Computed values

When tricarbonyl(2,3-dimethylbutadiene)ruthenium adsorbed on surface-hydroxylated (1̄11)-oriented monoclinic HfO₂ carrying 2.3 terminally bound and 2.3 bridged OH per nm² (surface cell area 1.31 nm², p = 10 Pa) is calculated with transition-state theory on rev-vdW-DF2//r²SCAN+rVV10 (remark: not checked against measurements), the log10 of the equilibrium fractional coverage by the intact molecule at 250 °C, ignoring reactions is -8.1.
When tricarbonyl(trimethylenemethane)ruthenium adsorbed on a full inhibitor layer of methanesulfonic acid (bound by MeSO3H → CH3SO3* + ½ H2; 5.6 per nm²), less one molecule per cell, on TiN(100) (clean surface) (surface cell area 1.78 nm², p = 10 Pa) is calculated with transition-state theory on optB88-vdW//r²SCAN+rVV10 (remark: not checked against measurements; its electronic state is in doubt; with estimated vibrations), the log10 of the equilibrium fractional coverage by the intact molecule at 250 °C, ignoring reactions is -5.2.
When tetrakis(dimethylamido)hafnium adsorbed on a full inhibitor layer of aniline (bound by aniline → C6H6N* + ½ H2; 3.5 per nm²), less one molecule per cell, on W(110)-(2×1)-O (0.5 ML, threefold hollow sites) (surface cell area 1.70 nm², p = 10 Pa) is calculated with transition-state theory on r²SCAN+rVV10 (remark: not checked against measurements; with estimated vibrations), the log10 of the equilibrium fractional coverage by the intact molecule at 250 °C, ignoring reactions is -5.2.
We ran transition-state theory on optB88-vdW//r²SCAN+rVV10 on Mo(CO)6 adsorbed on a full inhibitor layer of octylphosphonic acid (bound by OctPO3H2 + NH2* → PC8H18O3* + NH3; 4.3 per nm²), less one molecule per cell, on amorphous Si₃N₄ film surface with NH₂ and NH site densities of 4.3 and 4.3 nm⁻², respectively (surface cell area 1.16 nm², p = 10 Pa) (remark: not checked against measurements; one patch of a glass that a learned potential made; the reference layer relaxed to a lower form; the slab has a lower form; with estimated vibrations) and found that its log10 of the equilibrium fractional coverage by the intact molecule at 250 °C, ignoring reactions is -7.0.
We ran transition-state theory on r²SCAN+rVV10 on tricarbonyl(trimethylenemethane)ruthenium adsorbed on a full inhibitor layer of (dimethylamino)trimethylsilane (bound by SiMe3(NMe2) → SiC5H14N* + ½ H2; 1.9 per nm²) on bare Cu(110) (1.08 nm² cell, gas at 10 Pa) (remark: not checked against measurements; with estimated vibrations) and found that its log10 of the equilibrium fractional coverage by the intact molecule at 250 °C, ignoring reactions is -8.3.
When RuO4 adsorbed on α-cristobalite SiO2(101) with 4.9 Si-H per nm² (1.63 nm² cell, gas at 10 Pa) is calculated with transition-state theory on HSE06-D3(BJ)//r²SCAN+rVV10 (remark: not checked against measurements; a lower, reacted state exists), the log10 of the equilibrium fractional coverage by the intact molecule at 250 °C, ignoring reactions is -8.1.
When bis(cyclopentadienyl)nickel adsorbed on a full inhibitor layer of (dimethylamino)trimethylsilane (bound by SiMe3(NMe2) → SiC5H14N* + ½ H2; 1.9 per nm²), less one molecule per cell, on bare Ru(0001) (1.57 nm² cell, gas at 10 Pa) is calculated with transition-state theory on rev-vdW-DF2//r²SCAN+rVV10 (remark: not checked against measurements; with estimated vibrations), the log10 of the equilibrium fractional coverage by the intact molecule at 250 °C, ignoring reactions is 0.0.
We ran transition-state theory on rev-vdW-DF2//r²SCAN+rVV10 on WCl5 adsorbed on a full inhibitor layer of bis(dimethylamino)dimethylsilane (bound by SiMe2(NMe2)2 + H* → SiC4H12N* + C2H7N; 1.8 per nm²) on amorphous Al₂O₃ with 7.2×10¹⁴ OH/cm² (surface cell area 1.11 nm², p = 10 Pa) (remark: not checked against measurements; it binds more strongly between the inhibitors; one patch of a glass that a learned potential made; rates may be too high at low temperature; the slab has a lower form; with estimated vibrations) and found that its log10 of the equilibrium fractional coverage by the intact molecule at 400 °C, ignoring reactions is -9.0.